Computed values

At the r²SCAN level, Cd6S2SeTe3 (Cm, #8) ((001) in-plane biaxial strain of +2%) shows a longest center-to-vertex distance in the Te coordination polyhedron of 2.869 angstrom and an out-of-plane strain ε⊥ for the (001) orientation of -2.631 %.
At the HSE level, Al5Sb3Te3 (Pmm2, #25) ((001) in-plane biaxial strain of +0.5%) shows a longest center-to-vertex distance in the Te coordination polyhedron of 2.697 angstrom and an out-of-plane strain ε⊥ for the (001) orientation of -0.432 %.